First-principles data

| crystal | space group | case | method | remark | quadrupole coupling eQVzz/h of ⁷⁵As [MHz] |
|---|---|---|---|---|---|
| zinc-blende gallium arsenide | F-43m, no. 216 | Ga-C pair (GaAs–CAs), charge 0, spin 1/2, about Cs symmetry, nucleus: As with 4 Ga at 2.45 to 2.47 Å, 4.02 Å from the atom with the most spin, mean of 2 alike | DD-PBE0 on HSE06 geometries | probably depends on the cell's size; the sign means little, as η is near 1 | 16.6 |